monoclinic MgRhGa$_{2}$ (P2$_{1}$/c) / DFT-r2SCAN / average volume per atom 16.2 Å3/atom
AsSeF (P21/c) / r²SCAN+rVV10 / volumetric mass density 4.61 g cm⁻³ / decomposition energy (negative if stable) 86 meV atom⁻¹ / E$_{coh}$ 3.23 eV per atom
Mg2VO4 (P4122) / DFT-r2SCAN / shear modulus 76 GPa / elastic modulus 196 GPa
Y2ScSi2 (Immm) / DFT-r2SCAN / net magnetization 0.00 μ_B/atom
rhombohedral ordered Cs$_{0.5}$Li$_{0.5}$Sn (R$\bar{3}$m) / r²SCAN+rVV10 / average volume per atom 34.6 Å3/atom
beta-V$_{2}$O$_{5}$, (001) surface / r²SCAN+U+rVV10 / E$_{vac}$ − E$_{VBM}$ 8.07 eV
trigonal Ca$_{15}$PoS$_{14}$ (P$\bar{3}$m1) / DFT-r2SCAN / average volume per atom 23.7 Å3/atom
beta-MnO$_{2}$ / r²SCAN+rVV10 / volumetric mass density 5.29 g cm⁻³ / decomposition energy (negative if stable) -101 meV atom⁻¹ / E$_{coh}$ 5.13 eV per atom; vs observed: density = 5.026 g/cm³ (rutile), cohesive energy = 4.4716 eV per atom (tetragonal, 0 K)
tetragonal Ta$_{3}$Ru$_{8}$Al$_{5}$ (P4/mmm) / DFT-r2SCAN / volumetric mass density 10.85 g cm⁻³ / decomposition energy (negative if stable) 11 meV atom⁻¹ / E$_{coh}$ 6.57 eV per atom / electronic density of states at the Fermi level N(E$_{F}$) 0.45 per eV per atom
CrVO4-type InPO$_{4}$ / DFT-HSE06 / computed band-gap energy 4.46 eV; vs observed: band gap = 4.5 eV (orthorhombic)
tetragonal MgRh$_{4}$ZnTe$_{2}$ (P4mm) / DFT-r2SCAN / enthalpy of formation -0.39 eV per atom
orthorhombic Sr$_{2}$AgO$_{3}$ (Immm) / DFT-r2SCAN / shear modulus 51 GPa / elastic modulus 130 GPa